Computed values

Q: What does GGA-PBEsol give for Y3Sc2InN6 (space group Cm) (-2.25% biaxial strain in the (010) plane)?
A: The V/N is 12.6 Å3/atom.